DFT results

orthorhombic (Pca2_1) Hf0.5Zr0.5O2(111) ferroelectric capacitor with Ru(0001) electrodes at zero bias, 6 cation planes thick, ordered alloy, hcp Ru strained to fit the film, abrupt single-domain model, polarization counted from cubic fluorite, with Mo in place of all the outermost cations and 1 O added for each outermost cation at its top interface, at the bottom electrode; PBEsol with a finer k-mesh on r²SCAN+rVV10 geometries (remark: the same calculation in r2SCAN+rVV10 missed its lab check; rough, as the potential in the film isn't linear; includes any change in the interface's bonding); change in the interfacial barrier EC − EF on ferroelectric switching (P away from minus toward the electrode): -0.10 eV
a shorted capacitor of wurtzite GaN (0001) between LaO-ended LaNiO3(001) electrodes, 8 cation planes thick, cubic perovskite LaNiO3 strained to fit the film, single domain; r²SCAN+rVV10 (remark: this method missed its lab check; an electrode reconstructed; an interface reacted; includes any change in the interface's bonding); change in the interfacial barrier EC − EF on ferroelectric switching (P away from minus toward the electrode): 0.92 eV; effective electrode screening length (λ_eff): 0.032 angstrom
orthorhombic (Pca2_1) Hf0.5Zr0.5O2(001) ferroelectric capacitor with W(110) electrodes at zero bias, 8 cation planes thick, ordered alloy, bcc W strained to fit the film, abrupt single-domain model, polarization counted from cubic fluorite, with 1 O added for each outermost cation at its top interface, at the bottom electrode; TASK on r²SCAN+rVV10 geometries (remark: the same calculation in r2SCAN+rVV10 missed its lab check; includes any change in the interface's bonding); change in the interfacial barrier EC − EF on ferroelectric switching (P away from minus toward the electrode): -0.62 eV
wurtzite Al0.67Sc0.33N(0001) film sandwiched between Ti-terminated TiN(111) electrodes under short-circuit conditions, 8 cation planes thick, ordered alloy with zigzag chains of the rarer cation, rock-salt TiN strained to fit the film, single domain, with 1/3 F added for each outermost cation at its top interface, at the top electrode; r²SCAN+rVV10 (remark: this method missed its lab check; the electrode is strained by up to 5.6%; an interface reacted; a band edge is near the Fermi level in r2SCAN+rVV10, so carriers may spill into the film; includes any change in the interface's bonding); change in the interfacial barrier EC − EF on ferroelectric switching (P away from minus toward the electrode): -0.98 eV; effective electrode screening length (λ_eff): -0.038 angstrom